We ran HSE06 on r2SCAN geometries on an O atom (bonded to 2 In, 1 Ga and 1 Zn at 1.80 to 2.47 Å) in a-InGaZnO4 cooled at a rate of 3 × 10¹² K/s (pristine, quenched model 3) (remark: such values missed their lab check; a learned potential made the glass) and found that its oxygen-17 quadrupolar coupling C_Q is 2.34 MHz.